{"compound": "Fe6Co4NiPt", "space_group": "C2/m", "method": "r2SCAN meta-GGA", "magnetic moment per atom [μB/atom]": 2.2}
{"compound": "tetragonal KLaHf₂O₆", "space_group": "#121", "method": "HSE06 hybrid DFT", "calculated largest spacing between adjacent energy levels near the Fermi level [eV]": 5.614, "calculated E_LUMO − E_HOMO [eV]": 5.614}
{"compound": "monoclinic Ta₅NbC₆", "space_group": "#12", "system": "(0 1 0) face, 9.5 Å thick film", "method": "GGA-PBE", "calculated band gap [eV]": 0.0}
{"compound": "2H-WS₂", "space_group": "#194", "experiment": "a = 3.154, c = 12.362 Å (tungstenite), density = 7.6 g/cm³", "method": "rev-vdW-DF2", "cell parameter a [Å]": 3.170, "unit cell dimension c [Å]": 12.40, "ρ [g/cc]": 7.633, "average nearest-neighbor distance [Å]": 2.416, "average layer-to-layer distance [Å]": 6.199}
{"compound": "Sn", "space_group": "P63/mmc", "system": "(0001) surface, 3.8 Å film, hydrogen-capped", "method": "GGA-PBE", "conduction band minimum below the vacuum level [eV]": 4.5}
{"compound": "monoclinic SnNbVS₆", "space_group": "#8", "system": "freestanding sheet, 1L nanosheet", "method": "GGA-PBE", "remark": "doubtful: it includes the strain energy of another functional's geometry", "E_f [eV/atom]": -0.7}
{"compound": "In2S3", "space_group": "R-3c", "system": "(10-11) surface, 8.2 Å film", "method": "r2SCAN meta-GGA", "conduction band minimum below the vacuum level [eV]": 5.2}
{"compound": "monoclinic SnSi₄C₂Ge₃", "space_group": "#8", "system": "neutral Ge self-interstitial (Geᵢ), 30-atom cell, μ_i = μ_i(pure element)", "method": "AM05", "remark": "doubtful: it includes the strain energy of another functional's geometry", "formation energy E_f [eV]": 1.8}